First-principles data

reaction Ni(dmap)2* → Ni(dmap)* + dmap* on Ni/Si-terminated NiSi(111) precovered with 10.4 O per nm², 1.54 nm² cell, dmap: 1-dimethylamino-2-propoxide by harmonic transition-state theory on rev-vdW-DF2 (remark: this method missed its lab check on clean surfaces' barriers; the surface itself rearranges; the layer rearranges into a lower form than its reference; an adsorbed state may be short-lived; the layer has a lower arrangement that the search missed; the barrier may be far too high, as the path may not begin at the reactant's lowest pose; counts from the reactant's rearranged layer; the top may be too high, as its layer is in a higher form than the reactant's; may include a further rebuilding of the surface; a lower path may have been missed) → log10 of the rate constant of the forward reaction in s⁻¹ at 200 °C -3.9, log10 of the rate constant of the forward reaction in s⁻¹ at 300 °C -1.0, log10 of the rate constant of the forward reaction in s⁻¹ at 400 °C 1.1
gaseous CoCp(PF3), name: (cyclopentadienyl)(trifluorophosphine)cobalt by G0W0@ωB97X-D3(BJ)//ωB97X-D3(BJ) (remark: not checked against measurements) → binding energy of occupied level 31, counted from the highest, with levels of like energy grouped 38.1 eV, binding energy of occupied level 32, counted from the highest, with levels of like energy grouped 39.6 eV
RuSi (Pm-3m), free-standing 1.86 nm thick (110) film, 9 atomic layers, 300 K, current along [1-10] by PBEsol on rescaled r2SCAN geometries (remark: not checked against measurements) → Sharvin conductance per unit width with E_F shifted by -0.2 eV 12.3 G₀/nm, Sharvin conductance per unit width with E_F shifted by -0.1 eV 11.8 G₀/nm, Sharvin conductance per unit width with E_F shifted by +0.1 eV 10.5 G₀/nm, Sharvin conductance per unit width with E_F shifted by +0.2 eV 9.31 G₀/nm
MoP (P-6m2), Mn on Mo's site, rich limits set by the pure elements or spontaneous vacancies, ignoring other compounds by r²SCAN (remark: not checked against measurements) → defect formation energy of dissolved Mn, Mo-rich chemical potentials, bulk Mn reference 0.90 eV, defect formation energy of dissolved Mn, P-rich chemical potentials, bulk Mn reference -0.51 eV
reaction NH₃* + F* → NH₂* + HF* on Ru(0001) precovered with 11.8 F per nm², simulation cell of 1.02 nm² in the surface plane by r2SCAN+rVV10//rev-vdW-DF2 (remark: not checked against measurements; an adsorbed state may be short-lived) → ΔE_rxn (species adsorbed separately) 0.28 eV
a 5-atom Rh cluster on TiN(111), with a full layer of NH in the places of the next N, lowest form found, unreacted with the surface by r2SCAN+rVV10 (remark: this method missed its lab check; a much lower form counts as reacted only by a slightly stretched bond; rests on an intact structure that is metastable against reacting with the surface; an idealized termination) → ΔE for detaching one adatom to infinite separation on the surface 1.62 eV
N vacancy close to the GaN(11̄00)/SiO₂ interface, 4.4 Å into the GaN from interface 1, site bonded to 4 Ga by HSE (remark: one site in one model; a metastable level; this method missed its lab check) → trap energy E_T − E_v in GaN band-edge reference, vertical transition +3 → +2 1.37 eV, energy gained by relaxing the defect in charge state +2 from the geometry of charge state +3 0.94 eV, trap energy E_T − E_v in GaN band-edge reference, vertical transition +2 → +3 -0.41 eV, energy gained by relaxing the defect in charge state +3 from the geometry of charge state +2 0.84 eV, mass-weighted structural difference between the equilibrium geometries in charge states +3 and +2 4.1 amu^½ Å
HfO2 (Pca21), Sr on Hf's site next to Ta on Hf's site, in its lowest form at each charge by r²SCAN (remark: not checked against measurements) → relaxation volume ΔV_rel of the -2 charge state, Fermi energy at the valence band edge 13.7 Å^3, trace of the relaxation volume tensor for q = -2, E_F at the CBM 10.2 Å^3
molybdenum disulfide (MoS₂), S primary knock-on atom (PKA), 2H, PKA with 3 Mo neighbours, 150 atoms, T = 0 K, r2SCAN+rVV10 lattice, ≈3° from the reverse of one bond vector, 98° from the closest bond vector, θ_c = 133°, passing 0.2 Å from the S atom 4.8 Å ahead, one run with E_PKA = 9.09 eV by RPBE on r2SCAN geometries (remark: not checked against measurements) → stored defect energy after relaxation 5.85 eV
molybdenum monocarbide (MoC) (P6̄m2, No. 187), rhodium impurity atoms dissolved, element-rich limits at μ_i = μ_i(pure element) or where a vacancy formation energy reaches zero, other compounds neglected by optB86b-vdW on r2SCAN geometries (remark: not checked against measurements) → equilibrium interstitial diffusion activation energy Q in the Mo-rich limit, measured from its lowest-energy site 8.07 eV, equilibrium interstitial diffusion activation energy Q in the C-rich limit, measured from its lowest-energy site 8.52 eV
gaseous Te(NH2)(NEt2), name: amido(diethylamido)tellurium by binary-encounter-Bethe (BEB) theory on Hartree-Fock orbitals with an ωB97M-V threshold (remark: not checked against measurements) → total EI cross section (8 eV) 0.0266 Å², total EI cross section (10 eV) 0.781 Å², total EI cross section (12 eV) 1.76 Å², total EI cross section (15 eV) 3.76 Å², total EI cross section (20 eV) 8.01 Å², total EI cross section (30 eV) 14.2 Å²
bimolecular gas-phase exchange WO(CH₃)₂F₂ + Al(CH₃)₃ → WO(CH₃)₃F + Al(CH₃)₂F by PW6B95-D3(BJ)//ωB97X-D3(BJ) (remark: not checked against measurements) → enthalpy of reaction at 298 K -56.7 kJ/mol
amorphous InZnO_x (In/Zn = 1/3), Zn atom (bonded to 4 O; 3.88 Å from the defect) at an O vacancy holding one H (charge -1; as H on metal; the missing O was bonded to 1 In and 3 Zn; nearest metals Zn at 1.5 Å, Zn at 1.9 Å, In at 2.2 Å, Zn at 2.7 Å and Zn at 2.9 Å) by HSE06 on r2SCAN geometries (remark: such values missed their lab check; a learned potential made the glass; it may ionize in a larger cell; metals trap two of the electrons, and in HSE06 such forms are almost never as stable as charge +1) → ⁶⁷Zn quadrupole coupling C_Q (eQV_zz/h) 18.7 MHz
Si vacancy near the SiO₂/Si₀.₇₅Ge₀.₂₅(001) interface (Si₀.₇₅Ge₀.₂₅ strained to Si), at a depth of 3.5 Å in the Si₀.₇₅Ge₀.₂₅ from interface 1, with 1 Ge + 3 Si as nearest neighbors by HISS (remark: one site in one model; one charge is only metastable; a nearby site is lower; a lower state of another sort isn't counted; includes a wider rearrangement of the stack; the same calculation in HSE06 missed its lab check) → thermodynamic charge transition level ε(+1/0) referenced to the Si₀.₇₅Ge₀.₂₅ valence band maximum -0.22 eV
TiSi2 (Cmcm), Be on Si's site, the lowest of the inequivalent sites by r²SCAN (remark: not checked against measurements) → dissolution energy of Be with elemental bulk Be and Si as reference states -0.13 eV
amorphous oxide with a metal composition of In:Ga:Zn = 5:1:6, O atom (bonded to 1 In and 2 Zn; 3.46 Å from the defect) at an O vacancy with one H 2.7 Å away (charge -1; as H on metal; the missing O was bonded to 2 In and 2 Zn; the metals nearest to the vacant site are In at 1.7 Å, Zn at 1.9 Å, In at 2.0 Å, Zn at 2.7 Å and Ga at 3.6 Å) by r²SCAN (remark: such values missed their lab check; a learned potential made the glass; it may ionize in a larger cell; metals trap two of the electrons, and in HSE06 such forms are almost never as stable as charge +1) → oxygen-17 quadrupolar coupling C_Q 2.90 MHz, EFG tensor asymmetry 0.82